harmonic transition-state theory on RPBE//rev-vdW-DF2 gives the reaction TiCpCl3* → TiCpCl2* + Cl* on Si-terminated C54-TiSi2(111) precovered with 7.3 CH3 per nm² (1.36 nm² cell) (remark: the surface itself rearranges; the layer rearranges into a lower form than its reference; the barrier may be too high, as the path starts above the reactants' lowest state; counts from the reactant's rearranged layer; the top may be too high, as its layer is in a higher form than the reactant's; may include a further rebuilding of the surface; may be too fast, as any rise to the separated fragments isn't counted; the reactant is unbound in this method, so this means little) a log10 of the forward rate coefficient in s⁻¹ at 200 °C of -10.0, a log10 of the forward rate coefficient in s⁻¹ at 300 °C of -6.1 and a log10 of the forward rate coefficient in s⁻¹ at 400 °C of -3.4. harmonic transition-state theory on rev-vdW-DF2 gives the reaction AlI* → Al* + I* on Al/Co-terminated CoAl(110) precovered with 5.5 P per nm² (slab cell with a surface area of 0.91 nm²) (remark: this method missed its lab check on clean surfaces' barriers; the program warned about an electronic state) a log10 of the forward rate coefficient in s⁻¹ at 200 °C of 0.0, a log10 of the forward rate coefficient in s⁻¹ at 300 °C of 2.1 and a log10 of the forward rate coefficient in s⁻¹ at 400 °C of 3.6. harmonic transition-state theory on optB88-vdW//rev-vdW-DF2 predicts that the surface step SiH$_2$Cl$_2$* → SiHCl$_2$* + H* on the Ni termination of δ-Ni$_2$Si(100) (cell axes b < a < c) covered beforehand with 5.7 CO per nm² (slab cell with a surface area of 1.05 nm²) (remark: the same calculation in rev-vdW-DF2 missed its lab check on clean surfaces' barriers; the layer rearranges into a higher form than its reference, and a lower one may exist; an adsorbed state may be short-lived) has a log10 of the forward rate coefficient in s⁻¹ at 200 °C of 12.8, a log10 of the forward rate coefficient in s⁻¹ at 300 °C of 12.9 and a log10 of the forward rate coefficient in s⁻¹ at 400 °C of 13.0. harmonic transition-state theory on optB88-vdW//rev-vdW-DF2 gives dissociation of adsorbed C$_2$H$_4$ into 2 adsorbed CH$_2$ on Ir(100) (remark: the same calculation in rev-vdW-DF2 missed its lab check on barriers) a log10 of the forward rate coefficient in s⁻¹ at 200 °C of 1.0, a log10 of the forward rate coefficient in s⁻¹ at 300 °C of 3.1, a log10 of the forward rate coefficient in s⁻¹ at 400 °C of 4.6, a log₁₀(k_−1/s⁻¹), reverse step, per site with θ = 1 for each reacting adsorbate, T = 300 °C of 2.8 and a base-10 logarithm of the reactive sticking coefficient at 300 °C of -0.2. harmonic transition-state theory on RPBE//rev-vdW-DF2 gives the reaction HCOOH* → COOH* + H* on Ru(10-15) precovered with 1.8 (EtCp) per nm² (1.69 nm² cell) (remark: an adsorbed state may be short-lived; the saddle is mainly another motion than the bond's breaking) a log10 of the forward rate coefficient in s⁻¹ at 200 °C of 12.4, a log10 of the forward rate coefficient in s⁻¹ at 300 °C of 12.5 and a log10 of the forward rate coefficient in s⁻¹ at 400 °C of 12.6. harmonic transition-state theory on rev-vdW-DF2 gives the reaction Cu(Cp)* → Cu* + (Cp)* on Al/Cu-terminated η2-CuAl(001) (axes b < c < a) (remark: this method missed its lab check on barriers) a log10 of the forward rate coefficient in s⁻¹ at 200 °C of 7.4, a log10 of the forward rate coefficient in s⁻¹ at 300 °C of 8.2, a log10 of the forward rate coefficient in s⁻¹ at 400 °C of 8.8 and a log₁₀(k_−1/s⁻¹), reverse step, per site with θ = 1 for each reacting adsorbate, T = 300 °C of 9.2. harmonic transition-state theory on RPBE//rev-vdW-DF2 gives N$_2$H$_4$(ads) → NH$_2$NH(ads) + H(ads) on Rh(211) at a Cl precoverage of 5.6 nm⁻² (slab cell with a surface area of 1.07 nm²) (remark: the layer rearranges into a higher form than its reference, and a lower one may exist) a log10 of the forward rate coefficient in s⁻¹ at 200 °C of 0.6, a log10 of the forward rate coefficient in s⁻¹ at 300 °C of 2.8, a log10 of the forward rate coefficient in s⁻¹ at 400 °C of 4.4 and a log₁₀(k_−1/s⁻¹), reverse step, per site with θ = 1 for each reacting adsorbate, T = 300 °C of 6.0. harmonic transition-state theory on r2SCAN+rVV10//rev-vdW-DF2 gives the reaction Ru(C6H6)(chd)* → Ru(cyclo[CH2CHCHCHCHCH])(C6H6)* + H* on Al-terminated RuAl(100) precovered with 14.9 Al per nm² (1.61 nm² cell, chd: 1,3-cyclohexadiene) (remark: the same calculation in rev-vdW-DF2 missed its lab check on clean surfaces' barriers; the barrier may be too high, as the path starts above the reactants' lowest state; the layer is metastable; the barrier may be too low, as DFT didn't follow the whole path; may be too fast, as any rise to the separated fragments isn't counted) a log10 of the forward rate coefficient in s⁻¹ at 200 °C of 5.8, a log10 of the forward rate coefficient in s⁻¹ at 300 °C of 6.8, a log10 of the forward rate coefficient in s⁻¹ at 400 °C of 7.5 and a base-10 logarithm of the reactive sticking coefficient at 300 °C of -3.6.